First-principles data

According to DD-r2SCAN, the Ni interstitial (Ni$_\text{i}$) in gallium nitride (net spin 1 μB at charge +1 and 0 μB at charge 0) (remark: such values missed their lab check) has an emission width at 0 K (hole capture at charge 0) of 0.35 eV.
According to r2SCAN ΔSCF on r2SCAN+rVV10 geometries, a C atom (in C6H18HfN3; bonded to 3 H and N; C-N 1.44 Å) of the adsorbed product of the step Hf(NMe2)4 → Hf(NMe2)3* + NMe2* on bare (0001)-oriented ruthenium surface (coverage 0.99 per nm²) (remark: not checked against measurements; the product may have lower forms; the hole is probably overscreened in this small cell; a charge-transfer final state, so the main line may lie higher) has a core-level C 1s binding-energy shift (relative to C bonded to 3 H and N in gaseous Hf(NMe2)4, after adding the adsorbate-free surface's work function) of -0.21 eV and a final-state (screening) part of the C 1s shift (relative to C bonded to 3 H and N in gaseous Hf(NMe2)4, after adding the adsorbate-free surface's work function) of -1.67 eV.